Calculated properties

Q: What does r²SCAN+rVV10 give for tetragonal rutile vanadium dioxide?
A: The largest atom-resolved magnetic moment is 0.88 μ_B, the magnetic polarization J is 0.40 T, the abs(P(EF)) is 100 % and the energy gain of the FM state over the most stable alternative spin configuration is 76 meV per magnetic atom.

Q: What does r2SCAN meta-GGA give for ScCsI3 [P63/mmc, hexagonal]?
A: The largest atom-resolved magnetic moment is 0.46 μ_B, the magnetic polarization J is 0.00 T and the energy gain of the FM state over the most stable alternative spin configuration is -33.3 meV per magnetic atom.

Q: What does r2SCAN meta-GGA give for Heusler VCo2Si?
A: The largest atom-resolved magnetic moment is 1.20 μ_B, the magnetic polarization J is 0.78 T, the abs(P(EF)) is 100 % and the energy gain of the FM state over the most stable alternative spin configuration is 99 meV per magnetic atom.

Q: What does r2SCAN meta-GGA give for Ag3Pd2Lu4La3 [P4/mmm, tetragonal]?
A: The largest atom-resolved magnetic moment is 0.31 μ_B, the magnetic polarization J is 0.00 T, the abs(P(EF)) is 0.0 % and the energy gain of the FM state over the most stable alternative spin configuration is -16 meV per magnetic atom.

Q: What does r2SCAN meta-GGA give for Zn2ZrSc [Fm-3m, cubic] (remark: the magnetic order is undecided)?
A: The largest atom-resolved magnetic moment is 0.22 μ_B, the magnetic polarization J is 0.00 T, the abs(P(EF)) is 0.0 % and the energy gain of the FM state over the most stable alternative spin configuration is -3 meV per magnetic atom.

Task: estimate the r²SCAN+rVV10 result for SnEu2F6 [P-3m1, trigonal] (remark: the magnetic order is undecided).
Answer: largest atom-resolved magnetic moment 6.72 μ_B, magnetic polarization J 1.12 T, abs(P(EF)) 85 % and energy gain of the FM state over the most stable alternative spin configuration 0.0 meV per magnetic atom

Q: What does r2SCAN meta-GGA give for TiCuS2 [R3m, rhombohedral] (remark: the magnetic order is undecided)?
A: The largest atom-resolved magnetic moment is 0.16 μ_B, the magnetic polarization J is 0.04 T, the abs(P(EF)) is 20 % and the energy gain of the FM state over the most stable alternative spin configuration is 1 meV per magnetic atom.

Q: What does HSE06 hybrid DFT give for LiNiO2 [P21/c]?
A: The largest atom-resolved magnetic moment is 0.91 μ_B, the magnetic polarization J is 0.00 T and the energy gain of the FM state over the most stable alternative spin configuration is -2 meV per magnetic atom.